DFT results

* α-cristobalite SiO2(101) surface with 4.9 single silanol groups per nm², band of the antisymmetric Si-O stretch of O bonded to Mg and two Si (mixed with the bend of OH bonded to Si; 2 modes per cell) at the reacting site before the step Mg-O-H* + HfCl4 → Mg-O-HfCl3* + HCl (earlier: MgCp2 binds at O-H and loses Cp as CpH, then H2O replaces the grafted group's Cp with OH, releasing CpH), lateral cell size 1.6 nm²: rev-vdW-DF2 (remark: other bonds also changed, which the equation doesn't show) bond length averaged over the stretching bonds 1.672 Å